Computed values

one-shot HSE06 on r2SCAN+rVV10 orbitals and geometries predicts that a substrate-free HfO2 film with a thickness of 6 cation layers, cut parallel to the (011) plane of the polar Pca21 crystal (polar axis c, bare) (remark: not checked against measurements; includes the effect of the field from its faces' net charge; it may have no barrier to the lower form; only metastable) has an excess energy per surface area (mean of both faces, relative to the crystal) of 1.802 J/m² and an energy relative to the bulk monoclinic (P21/c) phase of 768.1 meV per cation. DFT (PBEsol) predicts that Te on C's site in 4H-SiC in P63mc (4H polytype, quasi-cubic (k) C site, neutral) (remark: from a small supercell, whose images affect the defect strongly) has an on-site force constant of Te (softest direction) of 19.6 eV/Å², an on-site force constant of Te (intermediate direction) of 22.5 eV/Å² and an on-site force constant of Te (stiffest direction) of 23.4 eV/Å².